{"compound": "monoclinic hafnium oxide", "space_group": "P2_1/c", "system": "defect pair of an In-on-Hf substitution and a N-on-O substitution, charge +3, spin 1/2, on the O site with 3 Hf at a mean 2.08 Å, about C1 symmetry, nucleus: O with 1 N at 1.34 Å, 2 Hf at 2.23 to 2.50 Å and 1 In at 2.25 Å, 1.34 Å from the atom with the most spin", "method": "HSE06", "principal component of A(¹⁷O) with the smallest absolute value [MHz]": 9.88, "¹⁷O HFC principal value Aii (second largest in magnitude) [MHz]": 12.4, "largest-magnitude principal value of the ¹⁷O hyperfine tensor [MHz]": -83.9, "core correction A1c to the ¹⁷O Fermi-contact hyperfine coupling [MHz]": 24.3}
{"compound": "monoclinic zirconia", "system": "Te-on-O substitution, charge +1, spin 1/2, on the O site with 3 Zr at a mean 2.09 Å, about C1 symmetry, nucleus: O with 3 Zr at 2.07 to 2.22 Å, 3.03 Å from the atom with the most spin", "method": "HSE06", "remark": "this charge is never the stable one", "principal component of A(¹⁷O) with the smallest absolute value [MHz]": -3.75, "¹⁷O HFC principal value Aii (second largest in magnitude) [MHz]": -3.88, "largest-magnitude principal value of the ¹⁷O hyperfine tensor [MHz]": -12.3, "core correction A1c to the ¹⁷O Fermi-contact hyperfine coupling [MHz]": 2.05}
{"compound": "alpha-alumina", "system": "vanadium-on-Al substitution, charge 0, spin 1, about C3 symmetry, nucleus: O with 3 Al at 1.85 to 1.99 Å and 1 V at 2.03 Å, 2.03 Å from the atom with the most spin, mean of 3 alike", "method": "HSE06", "principal component of A(¹⁷O) with the smallest absolute value [MHz]": 0.30, "¹⁷O HFC principal value Aii (second largest in magnitude) [MHz]": -1.34, "largest-magnitude principal value of the ¹⁷O hyperfine tensor [MHz]": 1.98, "core correction A1c to the ¹⁷O Fermi-contact hyperfine coupling [MHz]": -0.04}